| compound | case | theory | remark | E_form (EF at midgap) [eV] | favored charge state for the Fermi level at the gap center [e] | charge-state +1 formation energy (EF at the VB maximum) [eV] | charge-state 0 formation energy (EF at the VB maximum) [eV] | charge-state -1 formation energy (EF at the VB maximum) [eV] |
|---|---|---|---|---|---|---|---|---|
| 2H-MoSe2 | Br_Se, μi = μi(pure element) for every species | HSE06 | not checked against measurements | 1.20 | 1 | 0.50 | 1.43 | 2.79 |